[DFT-PBEsol] RhSn2, (101) film, about 11 Å thick, with Ga for the outermost Sn: density of states within about 0.2 eV of the Fermi level = 0.535 states/eV per atom
[r2SCAN+SOC] rhombohedral Sr4S3 in R-3m, rhombohedral: density of states within about 0.2 eV of the Fermi level = 0.230 states/eV per atom
[DFT (r2SCAN)] CaLa2P in R-3m, (11-20) surface, 8.0 Å film: density of states within about 0.2 eV of the Fermi level = 1.183 states/eV per atom
[DFT-PBEsol] rhombohedral MgLaPdAg in R3m, rhombohedral, (11-20) surface, 4.6 Å slab: density of states within about 0.2 eV of the Fermi level = 0.471 states/eV per atom
[GAM] tetragonal Na3CrO4 in I-42m, tetragonal: density of states within about 0.2 eV of the Fermi level = 0.547 states/eV per atom, spin polarisation near the Fermi level = 100 %, largest spin moment on one atom = 1.033 μB
[optB88-vdW] rhombohedral InAlTe3 in R3m, rhombohedral, 2D slab, 2-layer stack: density of states within about 0.2 eV of the Fermi level = 0.407 states/eV per atom
[DFT (r2SCAN)] tetragonal RuIr8 in I4/mmm, tetragonal: density of states within about 0.2 eV of the Fermi level = 0.798 states/eV per atom
[DFT (LDA)] rhombohedral Ag2TcI6 in R-3, rhombohedral: density of states within about 0.2 eV of the Fermi level = 0.998 states/eV per atom
[DFT (r2SCAN)] Ti5Au2Al in I4/mmm, (100) surface, 6.0 Å film: density of states within about 0.2 eV of the Fermi level = 1.152 states/eV per atom
[DFT (LDA)] rhombohedral Bi3S4 in R-3m, rhombohedral: density of states within about 0.2 eV of the Fermi level = 0.335 states/eV per atom
[DFT (LDA)] orthorhombic V2TiMoO8 in Immm, orthorhombic, (001) surface, 9.8 Å slab: density of states within about 0.2 eV of the Fermi level = 0.523 states/eV per atom, spin polarisation near the Fermi level = 28.27 %, largest spin moment on one atom = 1.397 μB
[hybrid DFT (HSE06)] orthorhombic IrCoNiAl3 in Amm2, orthorhombic: density of states within about 0.2 eV of the Fermi level = 0.180 states/eV per atom, spin polarisation near the Fermi level = 28.89 %, largest spin moment on one atom = 1.447 μB
[DFT (r2SCAN)] tetragonal BaPd2InAl in P4/nmm, tetragonal, (100) surface, 9.1 Å slab: density of states within about 0.2 eV of the Fermi level = 0.587 states/eV per atom
[DFT (r2SCAN)] CaIr2B2, thin film exposing the (010) face, thickness ≈ 9 Å: density of states within about 0.2 eV of the Fermi level = 0.366 states/eV per atom
[PBEsol+SOC] hexagonal RuCo3 in P-6m2, hexagonal: density of states within about 0.2 eV of the Fermi level = 1.036 states/eV per atom, largest spin moment on one atom = 1.612 μB, largest orbital moment on one atom, in size = 0.066 μB
[DFT (r2SCAN)] cubic MnCoPtGa in F-43m, cubic, (110) surface, 4.2 Å slab: density of states within about 0.2 eV of the Fermi level = 0.551 states/eV per atom, spin polarisation near the Fermi level = -18.31 %, largest spin moment on one atom = 3.997 μB